Task: estimate the RPBE ΔSCF on r²SCAN+rVV10 geometries result for a surface W atom (bonded to 10 W, and to N of the adsorbate; 0.1 Å above the adsorbate-free surface's top heavy atom; one of 3 alike) beside intact adsorbed benzotriazole on clean W(110) (areal coverage of 0.88 per square nanometer) (remark: its lab check passed, but had no case like this).
Answer: core-level W 4f7/2 binding energy (from the Fermi level, calibrated to one measured line) 31.33 eV and core-level W 4f7/2 binding-energy shift (relative to the substrate's own line) -0.06 eV